First-principles data

B3LYP-D4/C-PCM gives the first intermediate in the aqueous cleavage of the Si-Si bond of SiH(SiH3)2-SiH3 (a cluster model of silicon) by water (helped by F⁻) (3 further explicit waters, etchant at 1 mol/L, associative path; at this point: adduct) a Si-Si bond distance (bond to the leaving group) of 2.343 angstrom, an internuclear separation R(Si–O) of the new bond of 1.871 angstrom and an angle subtended at the central atom by the added group and the leaving group of 96 °.

B3LYP-D4/C-PCM predicts that water-solvated SiH2(OH)-SiH2PH2 (before reaction begins at the bond denoted by the dash) has a Si-Si bond distance (bond to the leaving group) of 2.347 angstrom.

B3LYP-D4/C-PCM predicts that the second transition state in the aqueous cleavage of the Si-Si bond of SiH(OH)-SiH2 in the ring SiH(OH)(SiH2)3 (a cluster model of amorphous silicon) by HF2⁻ (3 further explicit waters, etchant at 1 mol/L, associative path; at this point: Si-Si breaks) has a Si-Si bond distance (bond to the leaving group) of 3.040 angstrom and a modulus of the imaginary frequency ω_i of 93 cm-1.

B3LYP-D4/C-PCM predicts that the third transition state in the aqueous cleavage of the Si-Si bond of SiH2(OH)-Si(OH)3 (a cluster model of silicon) by F⁻ (3 further explicit waters, etchant at 1 mol/L, associative path; at this point: 2 H transfers) has a Si-Si bond distance (bond to the leaving group) of 4.384 angstrom and a modulus of the imaginary frequency ω_i of 1142 cm-1.